DFT results

WSi2 (No. 139), vacancies created by randomly removing Si atoms, Si-site fraction 18%, overall site fraction 12.2/100 | GGA-PBEsol (remark: a cell changed shape, which a film might not allow) | minimum interatomic distance r_min for W-W pairs: 2.52 angstrom | d_min(W–Si): 2.47 angstrom | minimum interatomic distance r_min for Si-Si pairs: 2.44 angstrom
slab model of the orthorhombic Pbcn Hf0.5Zr0.5O2 (101) surface (free-standing, 12 cation layers), hkl relative to a 4.9 Å × 5.7 Å × 5.2 Å cell, alternating Hf and Zr cation planes, unpassivated | r²SCAN+rVV10 (remark: not checked against measurements) | surface excess stress parallel to the cell edge of length 5.69 Å (positive values indicate tension): 2.55 N/m | transverse surface stress (90° to the 5.69 Å cell axis, tensile > 0): 4.41 N/m | magnitude of the surface stress fxy (x along the 5.69 Å cell edge): 0.33 N/m
HfO2 (Pca21), interstitial O, in its lowest form at each charge | DD-r²SCAN (remark: not checked against measurements) | minimum principal component of the elastic dipole tensor for q = 0 (positive = expansive): 0.8 eV | intermediate principal elastic dipole component, charge 0 (sign convention: positive = expansive): 10.1 eV | largest principal value of the elastic dipole tensor in charge state 0 (positive for lattice expansion): 16.7 eV
underdense amorphous InGaZnO4 of density 4.75 g/cm³, O atom (neighbours Zn at 1.82 Å (which has 3 O), In at 2.10 Å (5 O), In at 2.23 Å (5 O); 3.91 Å from the defect) at an O vacancy (charge 0; the missing O was bonded to 3 In and 1 Ga; nearest metals In at 2.0 Å, Ga at 2.0 Å, In at 2.2 Å, In at 2.5 Å and Zn at 3.5 Å) | r2SCAN meta-GGA (remark: not checked against measurements; a learned potential made the glass; with the core hole its sign may differ) | initial-state oxygen 1s core-electron binding energy minus its mean value in the film without defects: -0.66 eV | initial-state O 1s core-level shift (CLS) from the same atom's binding energy in the pristine structure: -0.31 eV
hydroxylated (111) surface of MgO bearing 13.1 bridging OH groups per nm², following uptake of 2.2 HF molecules per nm², periodic surface cell, 0.92 nm² in area | r²SCAN+rVV10 (remark: a rebuilt layer, which a real surface needn't reach) | average Bader charge on added H atoms coordinated to 1 O: 0.58 e | d(H-O), mean for added H bonded to 1 O: 0.964 angstrom
the gas-phase reaction SnMe(NMe2)3 → SnMe(NMe2)2 + NMe2 | PBE0-D3(BJ) | Sn-N bond length to the leaving ligand in the reactant: 2.029 angstrom | summed Wiberg-Mayer bond order to the departing ligand: 0.77 | inverse compliance constant of the breaking bond: 253 N/m | sum of Bader atomic charges over the leaving ligand in the reactant: -0.56 e | unrelaxed electronic dissociation energy: 262 kJ/mol
zinc-blende GaP (F-43m), Ni on Ga's site | HSE06 hybrid DFT | d_min(Ni–P), q = 0: 2.28 angstrom | Ni off-site displacement, q = 0: 0.08 angstrom | d_min(Ni–P), q = -1: 2.29 angstrom | Ni off-site displacement, q = -1: 0.11 angstrom | d_min(Ni–P), q = -2: 2.25 angstrom | Ni off-site displacement, q = -2: 0.05 angstrom
one neon atom on free-standing single-layer hexagonal BN containing a single nitrogen vacancy, the relaxed defect's two sides differ, and one is called the upper, in its physisorption well on the upper side | r²SCAN+rVV10 | theoretical E_gap(Γ) for a sheet supercell of 71 atoms: 1.53 eV
Al3Hf (No. 139), hafnium-on-aluminum antisite defect, Al 2b site, D0_22 structure | PBEsol + dilute-defect thermodynamics (remark: not checked against measurements) | effective energy of formation of the defect at low temperature, stoichiometric crystal: 1.08 eV
Mo2C (No. 60), neutral molybdenum vacancy defect, Mo chemical potential set to that of the pure element | r²SCAN+rVV10 on rescaled r²SCAN geometries (remark: not checked against measurements) | formation energy: 2.67 eV
O diffusion along the Σ13 (431)[-111] symmetric tilt grain boundary in bcc Mo | r2SCAN meta-GGA (remark: this method missed its lab check) | substitutional oxygen energy relative to the most stable oxygen state there: 0.61 eV | excess energy of O on an interstitial site over the most favorable O configuration there: 0.00 eV
In2O3(111) (bixbyite, initially clean) + 2.3 H(ads) per nm², periodic surface cell, 1.78 nm² in area | r²SCAN+rVV10 (remark: electrons probably enter the slab's conduction band, so it's sensitive to the cell and method) | number of broken back bonds per cell: 0.0
Al2NiSc (No. 63) | RPBE (remark: not checked against measurements) | squared Drude plasma frequency (ħω_p)² along a: 20.8 eV² | ħ²ω_p² (Drude, E ∥ b): 14.0 eV² | (ħω_p,c)²: 8.74 eV²
C (No. 227), stretched along [110], otherwise unconstrained | r2SCAN meta-GGA | minimum acoustic wave modulus ρv_min² (12.5% strain in tension): 279.7 GPa | minimum acoustic wave modulus ρv_min² (17.5% strain in tension): 115.7 GPa
aqueous cleavage of the Si-N bond of Si(SiH3)(NH2)2-NHSiH3 (a cluster model of silicon-rich nitride) by water (helped by H3PO4), 3 additional explicit H₂O, etchant at 1 mol L⁻¹, associative reaction path | ωB97M-V/SMD//B3LYP-D4 (remark: this method missed its lab check) | ΔG(separated reactants → adduct IM3) at 25 °C: -16.8 kJ/mol | free energy ΔG of the fourth reaction intermediate referenced to infinitely separated reactants (adduct, 25 °C): -27.5 kJ/mol | ΔG(TS5, Si-N breaking) at 25 °C relative to separated reactants: -26.8 kJ/mol | ΔGPC relative to isolated reactants (T = 25 °C): -80.1 kJ/mol
B-Ta2O5, fluorine interstitial | DD-RSH-CAM (remark: a lower state may be missing; the guest may have taken a host atom's site; this method missed its lab check) | triple donor level (3+/2+) above Ev: 1.98 eV | triple donor level (3+/2+) below Ec: 3.67 eV | double donor level (2+/1+) above Ev: 2.31 eV | double donor level (2+/1+) below Ec: 3.35 eV | transition level (1+/1−) above Ev: 2.83 eV | transition level (1+/1−) below Ec: 2.83 eV